1. HfTe4 [#124]: r²SCAN mass per unit volume 7.07 g/cm^3, formation energy ΔEcp relative to the most competing phases 32 meV atom⁻¹, atomization energy per atom 3.67 eV/atom, total DOS at the Fermi energy 0.15 per eV per atom